Simulation summary

[r2SCAN+rVV10] clean TiN(100) surface, C atom (in C3H10NSi; bonded to 3 H and Si; one of 3 alike) of the adsorbed product of the step SiMe3(NHSiMe3) → SiMe3* + NHSiMe3*, surface coverage 0.86 nm⁻² (remark: the program warned about the relaxation's electronic state; the product may have lower forms): C-H bond distance = 1.09 Å, C-Si bond distance = 1.88 Å, height above the topmost non-hydrogen atom of the adsorbate-free surface = 5.0 Å
[DFT-HSE06] wurtzite GaN doped with 8.33% Cr on the cation sites, zero pressure, one Ga44Cr4N48 SQS (remark: not checked against measurements): squared thickness-mode coupling factor k_t² = 1.9 %
[LAK on r2SCAN geometries] non-crystalline Ga-Zn oxide of metal composition Ga:Zn = 5:1, O atom (bonded to 3 Ga; 3.19 Å from the defect) at an O vacancy (charge 0; the missing O was bonded to 2 Ga and 1 Zn; nearest metals Ga at 1.6 Å, Ga at 1.7 Å, Zn at 2.6 Å, Ga at 3.0 Å and Ga at 3.3 Å) (remark: such values missed their lab check; a learned potential made the glass): nuclear quadrupole coupling constant C_Q of ¹⁷O = 5.27 MHz
[transition-state theory with Eckart tunneling on ωB97M-V//ωB97X-D3(BJ)] homogeneous gas-phase step Cu(Me-amd) + CH3 ⟶ Cu(CH3NC(CH2)NCH3) + CH4, with Me-amd = N,N'-dimethylacetamidinate, Me-amd: N,N'-dimethylacetamidinate (remark: not checked against measurements): log10 P_rxn (per collision, T = 100 °C, high-pressure limit) = -9.3, log10 P_rxn (per collision, T = 200 °C, high-pressure limit) = -8.4, log10 P_rxn (per collision, T = 300 °C, high-pressure limit) = -7.7, log10 P_rxn (per collision, T = 400 °C, high-pressure limit) = -7.1
[B2GP-PLYP-D3(BJ)//ωB97X-D3(BJ)] the gas-phase dissociative ionization e⁻ + YPhCl2 → YCl2⁺ + Ph + 2 e⁻ (remark: not checked against measurements): thermochemical onset at 0 K = 10.09 eV
[rev-vdW-DF2] ALD surface step IrCl(CO)3* + Zn* → Ir(CO)3* + ZnCl* on Ir(111) with 15.5 nm⁻² of preadsorbed Zn, slab area 1.03 × 10⁻¹⁴ cm² per cell (remark: the barrier may be too low, as DFT didn't follow the whole path; DFT didn't follow the whole path): r(Ir···Cl) of the scissile bond in the transition structure = 2.39 Å, Cl-Zn bond length in the transition state (forming bond) = 2.87 Å, TS imaginary mode frequency with a frozen slab (absolute value) = 22 cm-1, Bader charge on the adsorbate in the transition state (net) = -0.03 e, ZPE difference between transition state and initial state = 0.02 eV
[r2SCAN+rVV10] α-cristobalite SiO2(101) with 4.9 single silanols per nm², reaction O-H* + Ti(OEt)4 → O-Ti(OEt)3* + EtOH (first ligand exchange), 1.63 nm² cell: zero-point energy correction to the activation barrier from the adsorbed state = -0.09 eV, change in zero-point energy from the separated reactants to the transition state = -0.07 eV, zero-point vibrational energy (ZPVE) correction to the adsorption energy prior to reaction = 0.01 eV, vibrational zero-point energy of the separated products relative to the separated reactants = 0.00 eV
[PBEsol on HSE06 geometries] m-hafnium(IV) oxide, complex formed by a substitutional Nb impurity at the Hf site and an O vacancy, charge 0, spin 1/2, on the O site with 4 Hf at a mean 2.20 Å, about C1 symmetry, nucleus: O with 1 Nb at 2.04 Å and 2 Hf at 2.05 to 2.11 Å, 2.04 Å from the atom with the most spin: ¹⁷O isotropic hyperfine coupling constant = 2.90 MHz, A_dip(¹⁷O) (A∥ = A_iso + 2A_dip) = -5.07 MHz, local spin population from Voronoi analysis = 0.051 electrons
[r2SCAN+rVV10] a 3-atom In cluster on 4H-SiC(0001), with one H on each top Si atom, lowest heaped or upright form: d_min(In-In) in the cluster = 2.90 Å, shortest bond length to surface H = 2.80 Å, Bader net charge on the supported cluster (positive = electron-deficient) = 0.08 e, Hirshfeld-partitioned net spin moment on the supported cluster = 2.8 μ_B, adhesion energy from a single-point free-cluster reference at the supported geometry (positive if bound) = 0.38 eV
[DFT-PBEsol] NiSi2 in Fm-3m, fluorite-type structure, in tension along [111], other stresses relaxed (remark: not checked against measurements; in r2SCAN an instability sets in before the peak): engineering strain at the peak of the tensile stress–strain curve = 26.2 %
[r2SCAN+rVV10] amorphous La2Si2O7, reaction Si-O + HF → Si-F + H-O of one molecule with one Si-O bond, at one 1.66 Å bond picked as typical, with the attacked Si bonded to 4 O, and the leaving O to 2 Si at an angle of 118° to the bond (remark: not checked against measurements; a learned potential made the glass; other bonds change too; the search is unsure in glasses with a metal): ΔE(free molecule + empty glass → pre-reaction complex) = 0.01 eV
[DFT-r2SCAN] non-crystalline In-Zn oxide of metal composition In:Zn = 1:3, O atom (bonded to 1 In and 3 Zn; 2.28 Å from the defect) at an O vacancy (charge +2; the missing O was bonded to 4 Zn; nearest metals Zn at 1.5 Å, Zn at 1.9 Å, Zn at 2.8 Å, Zn at 2.9 Å and Zn at 3.0 Å) (remark: not checked against measurements; a learned potential made the glass; includes a lasting rearrangement of the glass; without the cell's charged background, about 0.2 eV higher per unit of positive charge; with the core hole its sign may differ): initial-state contribution to the O 1s binding energy shift from the average over O atoms in the defect-free film = -0.02 eV, initial-state O 1s core-level binding energy shift relative to the same atom in the defect-free structure = 0.26 eV
[rev-vdW-DF2] CH3CHI adsorbed on CH3-precovered Ru(0001) with 5.9 CH3 per nm², slab area 1.02 × 10⁻¹⁴ cm² per cell (remark: this method missed its lab check on clean surfaces; an adsorbed state may be short-lived): formation energy relative to CH4(g), HI(g) and H2(g) = 1.12 eV, E_ads − E_ads(clean surface), positive if weaker = -0.76 eV
[RPBE + harmonic transition-state theory on rescaled r2SCAN geometries and vibrations] zirconium boride (ZrB2) in P6/mmm, C interstitial migration, C pushing B off its site, fastest direction lying in (001), partial pressures of CH4 and H2 both 1 bar, treated as dilute with compound formation neglected (remark: not checked against measurements): log10 permeability in atoms/(m·s) at 100 °C = -61.8, log10 permeability in atoms/(m·s) at 400 °C = -21.8, log10 permeability in atoms/(m·s) at 800 °C = -3.0
[HSE06 ΔSCF on r2SCAN+rVV10 geometries] amorphous Al2O3 with 7.2 F per nm², C atom (bonded to O and 2 C; one of 2 alike) of intact adsorbed hexafluoroacetylacetone (enol), coverage 0.90 per nm² (remark: not checked against measurements; one small patch, and a learned potential made the glass; the surface is metastable, as it has a lower form; less sure, as electrons probably drifted into a level that the hole pulls down): core-level C 1s binding-energy shift (relative to C bonded to O and 2 C in gaseous Hhfac, a mean over 2 such atoms) = 0.22 eV
[optB88-vdW//rev-vdW-DF2] SiH2CH3* on Ni/Si-terminated NiSi(111) precovered with 1.7 CH2CHCH2/nm², slab area 1.16 × 10⁻¹⁴ cm² per cell (remark: the same calculation in rev-vdW-DF2 missed its lab check on clean surfaces): formation energy relative to CH4(g), SiH4(g) and H2(g) = -0.75 eV, E_ads − E_ads(clean surface), positive if weaker = 0.00 eV
[LAK with a full core hole on r2SCAN geometries] amorphous Ga-Zn oxide (Ga:Zn = 2:1), O atom (of a hydroxyl; neighbours Ga at 1.90 Å (which has 4 O), Ga at 1.93 Å (4 O); H at 1.000 Å; 1.0 Å from the defect) at interstitial H (charge +1; as a hydroxyl; nearest metals Ga at 2.4 Å, Zn at 2.5 Å, Ga at 2.5 Å, Ga at 2.6 Å and Zn at 3.3 Å), 1 eV broadening, energy scale calibrated to ZnO's measured peak (remark: such values missed their lab check; a learned potential made the glass): photon energy at which the O K-edge absorption cross section first reaches 0.25 Mb = 534.24 eV, intensity-weighted mean energy of the O K-edge absorption (528–548 eV) = 539.78 eV, 1st peak energy in O K-XANES (of 2 peaks) = 535.9 eV, energy of the 2nd of 2 peaks in the O K-edge XANES = 539.0 eV
[RPBE//rev-vdW-DF2] CH3CH* → CH3* + CH* on Al-terminated NiAl(100): activation energy from the adsorbed reactant = 2.00 eV
[ωB97X-D3(BJ)] gas-phase protolysis Ti(NH2)CpCl2 + NH3 → Ti(NH2)2CpCl + HCl: newly formed Ti–N bond distance in product 1 = 1.89 Å, MBO(Ti–N) for the new bond in the first product = 1.19, Hirshfeld charge of Ti in the first product = 0.42 e, H–Cl internuclear separation for the new bond in the second-listed product = 1.28 Å, Mayer bond order (MBO) of the newly formed H–Cl bond in the second product = 0.99
[HSE06 on r2SCAN geometries] reduced-density amorphous InGaZnO4 (ρ = 5.53 g cm⁻³), O atom (bonded to 1 In and 3 Zn; 3.16 Å from the defect) at interstitial H (charge +1; as a hydroxyl; nearest metals Ga at 2.3 Å, Zn at 2.4 Å, Zn at 2.5 Å, Zn at 2.5 Å and Ga at 2.9 Å) (remark: such values missed their lab check; a learned potential made the glass): nuclear quadrupole coupling constant C_Q of ¹⁷O = 3.42 MHz
[binary-encounter-Bethe (BEB) theory on G0W0 levels//ωB97X-D3(BJ)] gaseous AlMe2(hfac), name: (hexafluoroacetylacetonato)dimethylaluminium (remark: this method missed its lab check): σ_max (total electron-impact ionization) = 26.4 Å²
[DFT-r2SCAN] elemental rhodium (Rh) in Fm-3m, cleavage along the (311) plane, bulk interplanar distance at the cut d = 1.15 Å (remark: r2SCAN probably overstates the clean faces' magnetism): unrelaxed E_sep (opening δ = 0.15 Å) = 0.159 J/m^2, unrelaxed E_sep (opening δ = 0.3 Å) = 0.532 J/m^2, unrelaxed E_sep (opening δ = 0.45 Å) = 1.001 J/m^2, unrelaxed E_sep (opening δ = 0.54 Å) = 1.298 J/m^2, unrelaxed E_sep (opening δ = 0.6 Å) = 1.497 J/m^2, unrelaxed E_sep (opening δ = 0.8 Å) = 2.142 J/m^2
[DFT-PBEsol] (Sr, Zr)-codoped w-AlN with Sr on 8.33% and Zr on 8.33% of cation sites, stress-free, single Al40Sr4Zr4N48 special quasirandom structure, collective polarization reversal through the hexagonal-BN-like intermediate (remark: the same calculation in r2SCAN+rVV10 missed its lab check; real films switch at far lower fields): ideal coercive field from the steepest point of the switching energy profile, forward = 29.8 MV/cm, ideal coercive field from the steepest point of the switching energy profile, backward = 24.0 MV/cm
[transition-state theory on RPBE] a single Ir adatom on Ni(100) (remark: the same calculation in r2SCAN+rVV10 missed its lab check on barriers; the prefactor is assumed, and may be tenfold off): rate constant kex(25 °C) per path for exchange with a surface atom = 0.00030 s⁻¹, rate constant kex(100 °C) per path for exchange with a surface atom = 0.47 s⁻¹, rate constant kex(250 °C) per path for exchange with a surface atom = 2100 s⁻¹, rate constant kex(400 °C) per path for exchange with a surface atom = 220000 s⁻¹
[LAK on r2SCAN+rVV10 geometries] 2H-WSe2:V (P63/mmc, 12.5% W-site substitution, [V] = 2.0×10²¹ cm⁻³), bulk layered compound, periodic impurities in the neutral charge state, lattice vectors from r2SCAN+rVV10 before doping, SOC off (remark: the same calculation in HSE06 missed its lab check; the band is ill-defined at some k-points; the mass is rough, as the band is strongly mixed; the sampled k-points may miss some valleys): hole effective mass from the plasma frequency = 1.01 m_0, plasma energy Ep without background dielectric screening = 1.66 eV
[B3LYP-D4/C-PCM] second transition state in the aqueous cleavage of the Si-Si bond of SiH2-Si on an edge of a ten-atom cage cut from silicon and capped with H, as on a (100) face (a cluster model of silicon) by NH2O⁻, 3 further explicit waters, etchant at 1 mol/L, associative path; at this point: Si-Si breaks: length of the Si–Si bond to the leaving group = 4.322 Å, abs(ν_imag) = 37 cm-1
[transition-state theory on PBEsol with r2SCAN+rVV10's prefactor] isolated Mn(ads) on biaxially strained Cu(110) (ε = −3%, compressive) (remark: not checked against measurements): jump rate per path along the easiest diffusion direction at 25 °C = 2.4e+09 s⁻¹, jump rate per path along the easiest diffusion direction at 100 °C = 9.4e+09 s⁻¹, jump rate per path along the easiest diffusion direction at 250 °C = 4.4e+10 s⁻¹
[optB88-vdW//rev-vdW-DF2] bond scission of adsorbed CH3CH2I that gives CH3CHI* and H* on tungsten (110) (remark: the same calculation in rev-vdW-DF2 missed its lab check; the path may rise further; only an estimate, as no saddle converged; a reactant or product has no intact minimum; further bonds break past the saddle): activation energy from the adsorbed reactant = 0.12 eV, saddle-point energy with respect to the gaseous reactant = -1.20 eV
[DFT-r2SCAN] amorphous oxide with a metal composition of In:Ga:Zn = 5:1:3, Ga atom (bonded to 4 O; 3.34 Å from the defect) at an O vacancy (charge +2; the missing O was bonded to 2 In and 1 Ga; nearest metals In at 1.4 Å, In at 2.5 Å, Zn at 2.9 Å, Ga at 3.0 Å and Zn at 3.3 Å) (remark: not checked against measurements; a learned potential made the glass; includes a lasting rearrangement of the glass; without the cell's charged background, about 0.2 eV higher per unit of positive charge; with the core hole its sign may differ): initial-state contribution to the Ga 1s binding energy shift from the average over Ga atoms in the defect-free film = 0.16 eV, initial-state Ga 1s core-level binding energy shift relative to the same atom in the defect-free structure = -0.32 eV
[transition-state theory on HSE06-D3(BJ)//r2SCAN+rVV10 with a ωB97M-V cluster correction] Si0.5Ge0.5(100)-(2×1), with one H on each dimer atom, etch step H2O2(g) → H2O (near the surface, with no covalent bond to it) + O (on the site's neighbour Si and a further Ge), with the surface's Si-Ge parted (the first reaction of H2O2 near the Si-Si back bond of (*Ge)(*GeH)(*Si)SiH), near the site: one Si that starts bonded to Si at 2.36, Si at 2.36, Si at 2.39 and Ge at 2.41 Å, 1.22 nm² cell (remark: r2SCAN+rVV10 missed its lab check on barriers; another bond may react more easily; one random arrangement of the alloy): log₁₀ of the barrier-crossing rate (s⁻¹ per free site) from the gas phase at 25 °C and 1 Torr = -14.9, log₁₀ of the barrier-crossing rate (s⁻¹ per free site) from the gas phase at 250 °C and 1 Torr = -7.3, log₁₀ of the barrier-crossing rate (s⁻¹ per free site) from the gas phase at 600 °C and 1 Torr = -3.0, log₁₀[k(25 °C)/s⁻¹] for reaction from the adsorbed complex = -9.1, log₁₀[k(250 °C)/s⁻¹] for reaction from the adsorbed complex = 0.2, log₁₀[k(600 °C)/s⁻¹] for reaction from the adsorbed complex = 5.2
[ωB97X-D3(BJ)] transition state for the gas-phase silylation reaction IrCl(CO)3 + SiH2Cl2 → Ir(SiHCl2)(CO)3 + HCl, singlet channel, step 1 out of 2: imaginary-mode wavenumber (magnitude) = 71 cm-1, internuclear distance R(Ir–H) of the additional bond between the two reactant fragments = 1.89 Å, Mayer bond index of the additional Ir–H bond joining the two reactants = 0.14, total Hirshfeld charge of the reactant 1 fragment = 0.00 e
[r2SCAN on r2SCAN+rVV10 geometries] hydroxylated wurtzite ZnO(0001), with 5.6 bridging OH per nm², Sn atom (in Br3Sn; bonded to 3 Br, and to 2 O of the surface) of the adsorbed product of the step O-H* + SnBr4 → O-SnBr3* + HBr, coverage 0.92 per nm² (remark: the slab has an unscreened polarization field; the product may have lower forms): ground-state Bader charge of Sn = 2.05 e